Computed values

compound, case, method, remark, participation of the named motion in the band [%]
"hydroxylated α-cristobalite SiO2(101) (single silanols, 4.9 OH/nm²)", "band of the scissor of CH2 bonded to C and Ru (mixed with the C-C stretch of CH2 bonded to C and Ru; antisymmetric deformation of CH3 bonded to C; 2 modes per cell) at the reacting site after the step O-H* + Ru(EtCp)(dmpd) → O-Ru(dmpd)* + EtCpH (dmpd = 2,4-dimethylpentadienyl), supercell cross-section 1.6 nm²", r²SCAN+rVV10, the product may have lower forms, 46
(2×1) reconstruction of clean Si(001), "band of the rock of BH2 bonded to C and Si (mixed with the antisymmetric Si-C stretch of C bonded to B and three Si; one mode per cell) at the reacting site after the step BH3(g) → BH2* + H* (at the two atoms of one dimer (bare Si and bare C)), supercell cross-section 2.4 nm²", r²SCAN+rVV10, the product may have lower forms, 63
hydroxylated monoclinic HfO2(-111) with terminal and bridging OH densities of 2.3 and 2.3 nm⁻² respectively, "band of the bend of OH bonded to Ga and Hf (mixed with the rock of CH3 bonded to C; the higher in wavenumber of 2 such; one mode per cell) at the reacting site after the step O-H* + GaEt3 → O-GaEt2* + C2H6, supercell cross-section 1.3 nm²", r²SCAN+rVV10, the product may have lower forms, 37
Ru(0001) (clean), "band of the skeletal bend at C bonded to two C, O and Ru (mixed with the skeletal bend at C bonded to two C and O; the 3rd highest in wavenumber of 4 such; one mode per cell) at the reacting site after the step Cu(acac)2 → Cu(acac)* + acac*, supercell cross-section 1.0 nm²", r²SCAN+rVV10, the product may have lower forms, 26
"hydroxylated α-Al2O3(0001), with 15.3 bridging OH per nm²", "band of the bend of CH bonded to two C (mixed with the bend of CH bonded to two C and Hf; the 7th highest in wavenumber of 7 such; one mode per cell) at the reacting site after the step O-H* + Hf(MeCp)2Me(OMe) → O-Hf(MeCp)2(OMe)* + CH4, 1.4 nm² cell", r²SCAN+rVV10, the product may have lower forms, 24
clean Si0.25Ge0.75(001)-2×1, "band of the rock of CH3 bonded to Si (mixed with the wag of SiH2 bonded to C and Si; 2 modes per cell) at the reacting site after the step SiH3CH3(g) → SiH2CH3* + H* (at the two atoms of one dimer (bare Si and bare Si)), 2.5 nm² cell", r²SCAN+rVV10, the product may have lower forms, 63
Ir(111) (clean), "band of the rock of CH2 bonded to C and Ir (mixed with the rock of CH3 bonded to C; one mode per cell) at the reacting site before the step Et* + H* → C2H6 (earlier: C2H6 dissociates at a bond to H), supercell cross-section 1.0 nm²", r²SCAN+rVV10, -, 75
bare Al(111), "band of the bend of CH bonded to two C (the 5th highest in wavenumber of 6 such; 3 modes per cell) at the reacting site after the step RuCp2 → Ru(C5H5)* + C5H5*, 1.1 nm² cell", r²SCAN+rVV10, the product may have lower forms, 73